Calculated properties

Calculations on Si_W+V_S defect complex in free-standing 2H-WS$_2$ single layer with HSE06 hybrid DFT (remark: not checked against measurements) yield a pair binding energy (positive means attraction) for neutral pair from neutral constituents of 1.79 eV.
With HSE06 hybrid DFT, we obtain for Si_W+V_Se defect complex in free-standing 2H-WSe$_2$ single layer (remark: not checked against measurements) a pair binding energy (positive means attraction) for neutral pair from neutral constituents of 1.52 eV.